## an isolated pair of neutral N and Sb atoms, lowest electronic state found, head-on collision, by centre-of-mass energy
scalar-relativistic PBE0 results
remark: not checked against measurements
distance of closest approach (at 1 eV): 1.475 Å
distance of closest approach (at 3 eV): 1.424 Å
distance of closest approach (at 10 eV): 1.310 Å
distance of closest approach (at 30 eV): 1.144 Å
distance of closest approach (at 100 eV): 0.896 Å
distance of closest approach (at 300 eV): 0.665 Å

## Si nitride Si-N bond cleavage by NH2O⁻ (SiF3-NHSiH3 cluster, aqueous phase), 3 additional explicit water molecules, 1 M etchant, associative mechanism
ωB97M-V/SMD//B3LYP-D4 results
remark: this method missed its lab check; ωB97M-V's Si-N barriers are far below those from measured etch rates
gas-phase electronic part of the Gibbs energy barrier at 25 °C: 56.4 kJ/mol
continuum solvation part of the Gibbs energy barrier at 25 °C: -15.2 kJ/mol
zero-point part of the Gibbs energy barrier at 25 °C: -4.5 kJ/mol
thermal enthalpy part of the Gibbs energy barrier at 25 °C: -0.9 kJ/mol
entropic (-TΔS) part of the Gibbs energy barrier at 25 °C: 1.7 kJ/mol